amorphous SiO2 with an OH coverage of 4.1 nm⁻², etch step (*O)3SiF + HF(g) + H2O(g) → (*O)2SiF2 + *OH + H2O(g) (HF breaking the Si-O back bond, with H2O as the proton's relay), initial bond lengths at one Si site: Si–F 1.59 Å, Si–O 1.60, 1.62, 1.63 Å, cell area 1.45 nm² / transition-state theory on ωB97M-V//r²SCAN+rVV10 with a CCSD(T) cluster correction (remark: r2SCAN+rVV10 missed its lab check on barriers; a higher saddle may lie on the way; one patch of a glass that a learned potential made; one site of one small amorphous model; the reference surface relaxed to a lower form; the surface is metastable, as it has a lower form) / log10 of the rate constant of crossing the barrier in s⁻¹ (from the adsorbed state, 25 °C) -1.9 / log10 of the rate constant of crossing the barrier in s⁻¹ (from the adsorbed state, 250 °C) 3.7 / log10 of the rate constant of crossing the barrier in s⁻¹ (from the adsorbed state, 600 °C) 6.7
H-covered Si(001)-2×1, reaction GeH3SiH3(g) + H* → SiH3* + GeH4(g) (exchange with a surface group; the two bonds swap partners) at a surface Ge atom next to Ge, 2.36 nm² cell / transition-state theory on rev-vdW-DF2//r²SCAN+rVV10 (remark: not checked against measurements) / log10 of the rate constant of crossing the barrier in s⁻¹ (from the adsorbed state, 800 °C) 4.1
Si(110) surface with all other surface sites capped by H, reaction SiH2CH3* → SiH* + CH4(g) (elimination from an adsorbed fragment; the group's CH3 leaves with one of its own H atoms) at two bonded surface atoms (Si-SiH2CH3 and Si-H), 1.25 nm² surface cell / transition-state theory on ωB97M-V//r²SCAN+rVV10 (remark: not checked against measurements) / log10 of the rate constant of crossing the barrier in s⁻¹ (from the start of the path, 400 °C) -8.1 / log10 of the rate constant of crossing the barrier in s⁻¹ (from the start of the path, 600 °C) -3.1 / log10 of the rate constant of crossing the barrier in s⁻¹ (from the start of the path, 800 °C) 0.0 / log10 of the rate constant of crossing the barrier in s⁻¹ (from the start of the path, 1000 °C) 2.2